| formula | symmetry | case | method | calculated band-gap energy [eV] |
|---|---|---|---|---|
| Rb₂ZrBr₆ | Fm-3m, No. 225 | - | r²SCAN0 | 4.95 |
| Zn₄S₂TeSe | P222₁, No. 17 | SL with (m, n) = (2, 2) | DFT-r2SCAN | 1.99 |
| Sc3BiSbTe | P2/c | 2 + 2 superlattice | DFT-PBEsol | 0.00 |
| B₂AsP | P-4m2, No. 115 | SL with (m, n) = (2, 2) | DFT-HSE06 | 1.63 |